First-principles data

gaseous PCl2(NHMe) by PBE0-D3(BJ) → smallest P-Cl interatomic distance, central atom to ligand 2.069 Å, max. P-Cl bond length (central atom to ligand) 2.092 Å, interatomic distance between the central phosphorus atom and the nitrogen atom of the ligand 1.654 Å, q(P) of the central atom, IAO 0.81 e, central-atom P charge from Bader charge analysis 1.81 e
β-Si₃N₄, tantalum in an interstitial position by r²SCAN with HSE06 band edges (remark: a lower state may be missing; spin-orbit coupling matters here, and is left out; less sure for a partly filled d or f shell; an unsure finite-size correction; the host's gap may be too narrow) → (+3/+2) thermodynamic transition level above the valence band edge 0.72 eV, (+3/+2) thermodynamic transition level below the conduction band edge 5.04 eV